Al6CoSi2 (space group #157), germanium-for-silicon substitution, 1 in 12
functional: HSE06 hybrid DFT
near-Fermi-level density of states (DOS, window half-width ≈ 0.4 eV): 0.201 states/eV per atom

S7SeTaW3 (space group #6), chlorine-for-sulfur substitution (site 5 of 7), 1 in 28
functional: rVV10
near-Fermi-level density of states (DOS, window half-width ≈ 0.4 eV): 0.223 states/eV per atom

AlMgZn (space group #157)
functional: r2SCAN meta-GGA
near-Fermi-level density of states (DOS, window half-width ≈ 0.4 eV): 0.310 states/eV per atom

Al2CuHf (space group #123), vanadium-for-hafnium substitution, 1 in 8
functional: DFT (PBEsol)
near-Fermi-level density of states (DOS, window half-width ≈ 0.4 eV): 0.388 states/eV per atom

CoIrTi4 (space group #123), tungsten-for-titanium substitution (next to 4 Co, 1 Ir and 9 Ti), 1 in 16
functional: DFT (PBEsol)
near-Fermi-level density of states (DOS, window half-width ≈ 0.4 eV): 0.699 states/eV per atom
total spin magnetic moment of the cell: 0.000 μB
maximum local spin moment: 0.000 μB
near-EF spin polarization: 2.94 %

MgO4Ti2 (space group #160)
functional: BEEF-vdW
near-Fermi-level density of states (DOS, window half-width ≈ 0.4 eV): 0.450 states/eV per atom

Al4Ca2GePd3 (space group #115), strontium-for-calcium substitution, 1 in 8
functional: DFT-LDA
near-Fermi-level density of states (DOS, window half-width ≈ 0.4 eV): 0.468 states/eV per atom

GeYZr (space group #139), arsenic-for-germanium substitution, 1 in 10
functional: GAM
near-Fermi-level density of states (DOS, window half-width ≈ 0.4 eV): 1.047 states/eV per atom

Au2BaMg2 (space group #139), lithium-for-gold substitution, 1 in 10
functional: DFT (PBEsol)
near-Fermi-level density of states (DOS, window half-width ≈ 0.4 eV): 0.529 states/eV per atom

Ge3La (space group #166), neutral lanthanum vacancy defect (site 2 of 2), 48-atom cell
functional: r2SCAN meta-GGA
near-Fermi-level density of states (DOS, window half-width ≈ 0.4 eV): 0.427 states/eV per atom

Al2CuPt2Ru (space group #115), neutral aluminum vacancy defect (site 2 of 2), 24-atom cell
functional: DFT (PBEsol)
near-Fermi-level density of states (DOS, window half-width ≈ 0.4 eV): 0.822 states/eV per atom

IrLi2MgO4 (space group #10)
functional: r2SCAN meta-GGA
near-Fermi-level density of states (DOS, window half-width ≈ 0.4 eV): 0.315 states/eV per atom
near-EF spin polarization: -67.83 %
maximum local spin moment: 0.623 μB